DFT results

Calculations on lanthanum monoselenide (100) [Fm-3m]/yttrium disilicide (001) [I4_1/amd] with r2SCAN+rVV10 yield a work of separation of 1.35 J/m2, a shortest distance across the interface of 2.86 angstrom and a contact potential across the interface of -2.23 eV.

Calculations on P4/mmm PdHg(101) on Cmc21 Mg2PN3(100) with r2SCAN+rVV10 (remark: this method failed a lab check: work of separation) yield a work of separation of 0.99 J/m2.

With r2SCAN+rVV10, we obtain for molybdenum disulfide (0001) [R3m]/calcium cyanamide (11-20) [R-3m] a work of separation of 0.38 J/m2, a shortest distance across the interface of 2.93 angstrom and an interfacial dipole shift of 0.32 eV.

Calculations on silicon nitride (10-10) [P31c]/NaTmS2(10-14) [R-3m] with r2SCAN+rVV10 yield a work of separation of 1.26 J/m2, a shortest distance across the interface of 2.14 angstrom and an interfacial dipole shift of 0.45 eV.

With r2SCAN+rVV10, we obtain for copper scandium oxide (10-10) [P6_3/mmc]/hafnium disulfide (0001) [P-3m1] a work of separation of 0.33 J/m2, a shortest distance across the interface of 2.92 angstrom and an interfacial dipole shift of -0.13 eV.

Calculations on beryllium telluride (111)B [F-43m]/Cu2HgSiSe4(010) [Pmn2_1] with r2SCAN+rVV10 yield a work of separation of 0.66 J/m2, a shortest distance across the interface of 2.15 angstrom and an interfacial dipole shift of -0.11 eV.

Calculations on F-43m InAs(110) on I-42d CuGaTe2(110) with r2SCAN+rVV10 yield a work of separation of 1.17 J/m2, a minimum film–substrate interatomic distance of 2.34 angstrom and a potential step due to the interface dipole of -0.08 eV.

Calculations on zinc diselenide (100) [Pa-3]/Mg3Nb6O11(01-12) [P-3m1] with r2SCAN+rVV10 yield a work of separation of 2.03 J/m2, a shortest distance across the interface of 2.55 angstrom and an interfacial dipole shift of 1.30 eV.

Calculations on ZrRu(110) [Pm-3m]/silver metagermanate (011) [P2_12_12_1] with r2SCAN+rVV10 (remark: this method failed a lab check: work of separation) yield a work of separation of 3.04 J/m2.

With r2SCAN+rVV10, we obtain for the Ca-terminated calcium zirconate (010)–tin(100) interface (remark: this method failed a lab check: a work of adhesion's change between two substrates) a work of separation of 0.67 J/m2, a work of adhesion (capped at twice the metal surface energy) of 0.67 J/m2 and a contact angle of 83 degrees.

Calculations on C2221 Y3TaO7(010) on Cmc21 Bi2GeO5(100) with r2SCAN+rVV10 yield a work of separation of 1.35 J/m2, a shortest distance across the interface of 2.10 angstrom and an interfacial dipole shift of 0.52 eV.

Calculations on I4/mmm Ba4As2O(001) on P63mc AlN(11-20) with r2SCAN+rVV10 yield a work of separation of 1.03 J/m2, a shortest distance across the interface of 2.61 angstrom and an interfacial dipole shift of -0.64 eV.

Calculations on the aluminum nitride (11−20)–chromium(110) interface with r2SCAN+rVV10 (remark: this method failed its lab check) yield a work of separation of 2.52 J/m2, a work of adhesion (capped at twice the metal surface energy) of 2.52 J/m2 and a contact angle of 101 degrees.

With r2SCAN+rVV10, we obtain for Pmmn Cu3Sn(100) on Pm-3n Cr3Si(111) a work of separation of 3.33 J/m2, a shortest distance across the interface of 2.41 angstrom and a contact potential across the interface of 0.54 eV.

With r2SCAN+rVV10, we obtain for scandium(III) selenide (001) [Fddd]/magnesium sulfide (100) [Fm-3m] a work of separation of 0.51 J/m2, a shortest distance across the interface of 2.76 angstrom and an interfacial dipole shift of 0.52 eV.

Calculations on zinc monoarsenide (010) [Pbca]/barium orthovanadate (01-12) [R-3m] with r2SCAN+rVV10 yield a work of separation of 0.76 J/m2, a shortest distance across the interface of 1.93 angstrom and an interfacial dipole shift of 0.85 eV.

With r2SCAN+rVV10, we obtain for rhodium(100) [Fm-3m]/cobalt(100) [Fm-3m] a work of separation of 4.63 J/m2, a shortest distance across the interface of 2.30 angstrom and a contact potential across the interface of 0.70 eV.

Calculations on SrBiO3(010) [P2_1/c]/LiAlSi(110) [F-43m] with r2SCAN+rVV10 yield a work of separation of 3.07 J/m2, a shortest distance across the interface of 1.69 angstrom and an interfacial dipole shift of 0.31 eV.

With r2SCAN+rVV10, we obtain for beryllium oxide (10-10) [P6_3mc]/yttrium orthoaluminate (110) [Pnma] a work of separation of 1.90 J/m2, a shortest distance across the interface of 1.63 angstrom and an interfacial dipole shift of 1.90 eV.

With r2SCAN+rVV10, we obtain for Fm-3m VH2(111) on P42/mnm TaO2(100) a work of separation of 1.24 J/m2, a shortest distance across the interface of 1.96 angstrom and a contact potential across the interface of 0.24 eV.

With r2SCAN+rVV10, we obtain for germanium selenide (100) [Pnma]/As2SO6(001) [P2_12_12] a work of separation of 0.25 J/m2, a shortest distance across the interface of 3.03 angstrom and an interfacial dipole shift of 0.09 eV.

Calculations on LaCd(110) [Pm-3m]/rhodium monotelluride (10-10) [P6_3/mmc] with r2SCAN+rVV10 yield a work of separation of 2.31 J/m2, a shortest distance across the interface of 3.00 angstrom and a contact potential across the interface of -1.53 eV.

With r2SCAN+rVV10, we obtain for NdHg(100) [Pm-3m]/Bi2Al4O9(010) [Pbam] (remark: this method failed a lab check: work of separation) a work of separation of 3.30 J/m2.

With r2SCAN+rVV10, we obtain for AlGaAs2(001) [P-4m2] [zincblende (100)]/germanium selenide (001) [Pnma] a work of separation of 0.54 J/m2, a shortest distance across the interface of 2.43 angstrom and an interfacial dipole shift of 0.48 eV.

Calculations on chromium tetraboride (001) [Pnnm]/cadmium diarsenide (110) [I4_122] with r2SCAN+rVV10 (remark: this method failed a lab check: work of separation) yield a work of separation of 1.62 J/m2.

With r2SCAN+rVV10, we obtain for P43212 Cu2S(100) on R-3m NaInSe2(01-12) a work of separation of 0.59 J/m2, a shortest distance across the interface of 2.33 angstrom and an interfacial dipole shift of 0.45 eV.

With r2SCAN+rVV10, we obtain for indium antimonide (110) [F-43m]/copper indium telluride (110) [I-42d] a work of separation of 0.99 J/m2, a shortest distance across the interface of 2.52 angstrom and an interfacial dipole shift of -0.19 eV.

Calculations on ZrW2(100) [Fd-3m]/tantalum iridium telluride (001) [Pmn2_1] with r2SCAN+rVV10 yield a work of separation of 1.84 J/m2, a shortest distance across the interface of 2.68 angstrom and a contact potential across the interface of -0.93 eV.

With r2SCAN+rVV10, we obtain for I-42d CuAlTe2(001) on I4/mmm Ca4P2O(101) a work of separation of 0.63 J/m2, a shortest distance across the interface of 2.53 angstrom and an interfacial dipole shift of 1.98 eV.

With r2SCAN+rVV10, we obtain for P4/ncc Sr3SiO5(110) on P42/mnm MgSb2O6(101) a work of separation of 1.38 J/m2, a shortest distance across the interface of 1.90 angstrom and an interfacial dipole shift of -2.35 eV.

Calculations on the niobium pentoxide (111)–iridium(111) interface with r2SCAN+rVV10 (remark: this method failed a lab check: a work of adhesion's change between two substrates) yield a work of separation of 1.29 J/m2, a work of adhesion (capped at twice the metal surface energy) of 1.29 J/m2 and a contact angle of 124 degrees.

With r2SCAN+rVV10, we obtain for P6222 NbSi2(0001) on P63/mmc Zn(0001) a work of separation of 2.10 J/m2, a shortest distance across the interface of 2.43 angstrom and a contact potential across the interface of -0.22 eV.